crystal; space group; system; theory; remark; result
VSi₂ (vanadium disilicide); P6₂22, No. 180; P on Si's site near Si on V's site; LAK + defect scattering theory; "not checked against measurements; only the initial slope, as a whole at.% may add far less"; direction-averaged residual resistivity per atomic percent in the dilute limit 69.3 μΩ cm per at.%
AuAl₂ (purple plague); Fm-3m, No. 225; Vac_Al-Oᵢ associate; RPBE + defect scattering theory; "not checked against measurements; a host atom left its site as it relaxed; spin-orbit coupling would change it; only metastable, as the same atoms are lower as a pair"; Δρ_0/c in the dilute limit 17.3 μΩ cm per at.%
MoAl₅; R-3c, No. 167; Vac_Al-Nᵢ associate, vacant Al 18e position; r2SCAN + defect scattering theory; "not checked against measurements; probably only metastable against splitting into two defects"; "direction-averaged residual resistivity per atomic percent in the dilute limit 30.6 μΩ cm per at.%; a-axis residual resistivity per atomic percent in the dilute limit 33.0 μΩ cm per at.%; Δρ_0,c per at.% in the dilute limit 25.9 μΩ cm per at.%"
LiAl₃; Pm-3m, No. 221; Vac_Al-Oᵢ associate; PBEsol + defect scattering theory; not checked against measurements; Δρ_0/c in the dilute limit 11.7 μΩ cm per at.%
AlCu; C2/m, No. 12; Vac_Cu-Hᵢ associate, V_Cu on Wyckoff 4i with nearest neighbor Al at 2.49 Å, β = 125°; PBEsol + defect scattering theory; not checked against measurements; direction-averaged residual resistivity per atomic percent in the dilute limit 6.24 μΩ cm per at.%